Relaxed structures from a DFT study of the reaction Mo(PhEt)2* → Mo(cyclo[C(CHCH3)CHCHCHCHCH])(PhEt)* + H* on Mo(321) precovered with 9.0 NH per nm²

They can include metastable forms and reference structures, such as a clean host or a free molecule. Learned potentials proposed many of the starting structures, and made any amorphous part.

A slab (H15Mo99N15), relaxed in rev-vdW-DF2 with the first 45 atoms held:
129
Lattice="13.6343 0 0 -5.9991 12.2436 0 0 0 27.5" pbc="T T F"
Mo 0 0 6
Mo 2.363 1.36 6
Mo 4.727 2.721 6
Mo 7.09 4.081 6
Mo 9.453 5.442 6
Mo -1.818 6.802 6
Mo 0.545 8.162 6
Mo 2.909 9.523 6
Mo 5.272 10.883 6
Mo 9.271 0.291 6.841
Mo 11.635 1.652 6.841
Mo 0.364 3.012 6.841
Mo 2.727 4.373 6.841
Mo 5.09 5.733 6.841
Mo 7.453 7.093 6.841
Mo -3.818 8.454 6.841
Mo -1.454 9.814 6.841
Mo 0.909 11.175 6.841
Mo 4.908 0.583 7.683
Mo 7.272 1.943 7.683
Mo 9.635 3.304 7.683
Mo -1.636 4.664 7.683
Mo 0.727 6.025 7.683
Mo 3.09 7.385 7.683
Mo 5.454 8.745 7.683
Mo 7.817 10.106 7.683
Mo -3.454 11.466 7.683
Mo 0.545 0.875 8.525
Mo 2.909 2.235 8.525
Mo 5.272 3.595 8.525
Mo 7.635 4.956 8.525
Mo 9.998 6.316 8.525
Mo -1.272 7.677 8.525
Mo 1.091 9.037 8.525
Mo 3.454 10.397 8.525
Mo 5.817 11.758 8.525
Mo 9.817 1.166 9.366
Mo 12.18 2.526 9.366
Mo 0.909 3.887 9.366
Mo 3.272 5.247 9.366
Mo 5.636 6.608 9.366
Mo 7.999 7.968 9.366
Mo -3.272 9.328 9.366
Mo -0.909 10.689 9.366
Mo 1.454 12.049 9.366
Mo 3.086 0.112 10.207
Mo 5.442 1.462 10.188
Mo 7.784 2.81 10.218
Mo 10.155 4.166 10.197
Mo -1.109 5.541 10.192
Mo 1.257 6.899 10.192
Mo 3.637 8.264 10.195
Mo 5.999 9.631 10.213
Mo -5.254 10.986 10.188
Mo 12.372 0.413 11.042
Mo 1.089 1.757 11.021
Mo 5.83 4.479 11.05
Mo 3.456 3.113 11.066
Mo 8.185 5.823 11.068
Mo -3.075 7.182 11.065
Mo -0.709 8.557 11.085
Mo 1.648 9.928 11.052
Mo 4 11.299 11.095
Mo 7.969 0.718 11.905
Mo 10.314 2.071 11.924
Mo -0.936 3.402 11.858
Mo 1.415 4.761 11.911
Mo 3.771 6.136 11.903
Mo 6.165 7.475 11.94
Mo 8.559 8.837 11.887
Mo -2.73 10.209 11.91
Mo -0.397 11.598 11.899
Mo 3.609 1.009 12.728
Mo 6.716 10.578 12.725
Mo 5.94 2.351 12.821
Mo 8.388 3.767 12.824
Mo 10.775 5.098 12.812
Mo -0.44 6.428 12.824
Mo 1.922 7.83 12.815
Mo 4.28 9.208 12.786
Mo -4.705 11.952 12.753
Mo 12.879 1.304 13.474
Mo 1.524 2.646 13.537
Mo 3.933 4.043 13.488
Mo 6.152 5.35 13.63
Mo 8.619 6.667 13.641
Mo -0.236 9.368 13.577
Mo 2.028 10.798 13.587
Mo 4.554 12.102 13.552
Mo -2.626 7.984 13.65
Mo -4.645 9.575 14.216
Mo 5.973 0.071 14.258
Mo 10.859 2.741 14.348
N 7.059 3.263 14.338
N 9.369 4.833 14.292
N -1.811 6.059 14.317
N 0.573 7.479 14.306
N 2.882 8.964 14.268
N 5.379 10.214 14.26
Mo -2.252 10.919 14.271
Mo 6.508 8.246 14.437
Mo 8.334 1.422 14.467
Mo -0.595 4.178 14.51
Mo 1.806 5.454 14.626
Mo 4.107 6.918 14.57
N 2.62 3.624 14.998
N 3.12 11.847 15.03
N 7.206 6.418 15.081
N 9.586 7.798 15.121
N -1.595 9.16 15.118
H 6.941 3.507 15.331
H 9.376 4.583 15.293
H -1.903 6.103 15.341
H 0.484 7.493 15.331
H 2.904 8.897 15.297
H 5.214 10.194 15.278
N 9.575 2.292 15.801
H 2.79 3.262 15.942
N 5.181 7.91 15.913
N 0.362 4.843 16.018
N 2.904 6.355 15.997
H 3.292 11.556 16
H 7.284 6.194 16.08
H 9.656 7.524 16.109
H -1.51 8.862 16.097
H 9.773 1.974 16.758
H 5.341 7.573 16.87
H 0.369 4.82 17.042
H 2.834 6.528 17.006
